Computed values

bare Mo(110), ordered monolayer of the thiol C6H6S (R-SH → RS* + ½ H2, R = phenyl), 4.09 molecules per nm², 2 per cell | BEEF-vdW on rev-vdW-DF2 geometries (remark: not checked against measurements) | energy of reaction per attached molecule starting from the unfunctionalised substrate and the gas (negative if downhill) -2.42 eV | φ (uncoated substrate) 4.80 eV
α-quartz SiO2(0001) surface with a geminal silanol density of 9.7 nm⁻², ordered monolayer of the silanetriol C2H8O3Si (O-H* + R-Si(OH)3 → O-Si(OH)2R* + H2O, R = ethyl), 3.25 molecules per square nanometre, with 2 in the computational cell | BEEF-vdW on rev-vdW-DF2 geometries (remark: not checked against measurements; the silanes aren't cross-linked) | energy of reaction per attached molecule starting from the unfunctionalised substrate and the gas (negative if downhill) -0.34 eV
(0001) face of bare cobalt, ordered monolayer of the phosphonic acid C8H19O3P (R-PO(OH)2 → RPO3H* + ½ H2, R = octyl), 3.81 molecules per square nanometre, with 1 in the computational cell | optB88-vdW on rev-vdW-DF2 geometries (remark: not checked against measurements) | energy of reaction per attached molecule starting from the unfunctionalised substrate and the gas (negative if downhill) -2.60 eV
bare (001) surface of the monoclinic polymorph of HfO2, ordered monolayer of the thiol C12H23F3S (R-SH → RS* + H*, R = 12,12,12-trifluorododecyl, H* on a surface anion), 2.53 molecules per square nanometre, with 2 in the computational cell | BEEF-vdW on rev-vdW-DF2 geometries (remark: not checked against measurements; includes a rearrangement of the surface) | energy of reaction per attached molecule starting from the unfunctionalised substrate and the gas (negative if downhill) -1.91 eV
(110) face of bare tungsten, ordered monolayer of the phosphonic acid C2H7O3P (R-PO(OH)2 → RPO3H* + ½ H2, R = ethyl), 4.72 molecules per square nanometre, with 1 in the computational cell | r2SCAN+rVV10 on rev-vdW-DF2 geometries (remark: not checked against measurements) | energy of reaction per attached molecule starting from the unfunctionalised substrate and the gas (negative if downhill) -3.17 eV | φ (uncoated substrate) 5.02 eV
(111) face of bare gold, ordered monolayer of the alkyne C10H18 (R-C≡CH → RCC* + ½ H2, R = octyl), 3.92 molecules per square nanometre, with 2 in the computational cell | r2SCAN+rVV10 on rev-vdW-DF2 geometries (remark: not checked against measurements; without the herringbone reconstruction) | energy of reaction per attached molecule starting from the unfunctionalised substrate and the gas (negative if downhill) -0.52 eV | φ (uncoated substrate) 5.30 eV
(111) face of bare copper, ordered monolayer of the thiol C8H18S (R-SH → RS* + ½ H2, R = octyl), 3.64 molecules per square nanometre, with 1 in the computational cell | r2SCAN+rVV10 on rev-vdW-DF2 geometries (remark: not checked against measurements; without the metal adatoms that real thiolates bind) | energy of reaction per attached molecule starting from the unfunctionalised substrate and the gas (negative if downhill) -2.00 eV
bare Cu2O(111) surface, ordered monolayer of the amine C18H39N (R-NH2 → RNH2*, R = octadecyl), 3.23 molecules per square nanometre, with 1 in the computational cell | BEEF-vdW on rev-vdW-DF2 geometries (remark: not checked against measurements; a non-stoichiometric surface may be more stable; includes a rearrangement of the surface) | energy of reaction per attached molecule starting from the unfunctionalised substrate and the gas (negative if downhill) -2.61 eV
bare TiN(100) surface, ordered monolayer of the thiol C4H10S (R-SH → RS* + ½ H2, R = butyl), 4.48 molecules per square nanometre, with 2 in the computational cell | optB88-vdW on rev-vdW-DF2 geometries (remark: not checked against measurements) | energy of reaction per attached molecule starting from the unfunctionalised substrate and the gas (negative if downhill) -1.63 eV
4H-SiC(0001), with one OH on each top Si atom, ordered monolayer of the silanetriol C8H20O3Si (O-H* + R-Si(OH)3 → O-Si(OH)2R* + H2O, R = octyl), 4.07 molecules per square nanometre, with 1 in the computational cell | r2SCAN+rVV10 on rev-vdW-DF2 geometries (remark: not checked against measurements; on the hexagonally stacked one of this polytype's two terraces; the silanes aren't cross-linked) | energy of reaction per attached molecule starting from the unfunctionalised substrate and the gas (negative if downhill) -1.04 eV
bare (-111) surface of the monoclinic polymorph of ZrO2, ordered monolayer of the phosphonic acid C12H27O3P (R-PO(OH)2 → RPO3H* + H*, R = dodecyl, H* on a surface anion), 4.51 molecules per square nanometre, with 2 in the computational cell | optB88-vdW on rev-vdW-DF2 geometries (remark: not checked against measurements; a proton has passed between the heads, so the equation gives their average form) | energy of reaction per attached molecule starting from the unfunctionalised substrate and the gas (negative if downhill) -3.93 eV
clean α-Al2O3(0001) surface, ordered monolayer of the carboxylic acid C3H6O2 (R-COOH → RCOO* + H*, R = ethyl, H* on a surface anion), 5.11 molecules per square nanometre, with 1 in the computational cell | BEEF-vdW on rev-vdW-DF2 geometries (remark: not checked against measurements) | energy of reaction per attached molecule starting from the unfunctionalised substrate and the gas (negative if downhill) -2.02 eV
bare Ru(0001), ordered monolayer of the carboxylic acid C13H10O2 (R-COOH → RCOO* + ½ H2, R = biphenyl-4-yl), 4.54 molecules per nm², 2 per cell | r2SCAN+rVV10 on rev-vdW-DF2 geometries (remark: not checked against measurements) | energy of reaction per attached molecule starting from the unfunctionalised substrate and the gas (negative if downhill) -2.21 eV | φ (uncoated substrate) 5.16 eV
bare wurtzite ZnO(10-10), ordered monolayer of the phosphonic acid C12H27O3P (R-PO(OH)2 → RPO3H* + H*, R = dodecyl, H* on a surface anion), 3.98 molecules per nm², 2 per cell | optB88-vdW on rev-vdW-DF2 geometries (remark: not checked against measurements; a proton has passed between the heads, so the equation gives their average form) | energy of reaction per attached molecule starting from the unfunctionalised substrate and the gas (negative if downhill) -4.34 eV
bare monoclinic WO3(001), ordered monolayer of the thiol C6H5F9S (R-SH → RS* + H*, R = 1H,1H,2H,2H-perfluorohexyl, H* on a surface anion), 1.84 molecules per nm², 1 per cell | r2SCAN+rVV10 on rev-vdW-DF2 geometries (remark: not checked against measurements; protons moved, so the layer isn't quite the equation's product) | energy of reaction per attached molecule starting from the unfunctionalised substrate and the gas (negative if downhill) -1.45 eV
(111) face of bare silver, ordered monolayer of the phosphonic acid C10H6F17O3P (R-PO(OH)2 → RPO3H* + ½ H2, R = 1H,1H,2H,2H-perfluorodecyl), 2.78 molecules per square nanometre, with 1 in the computational cell | r2SCAN+rVV10 on rev-vdW-DF2 geometries (remark: not checked against measurements) | energy of reaction per attached molecule starting from the unfunctionalised substrate and the gas (negative if downhill) -2.15 eV | φ (uncoated substrate) 4.53 eV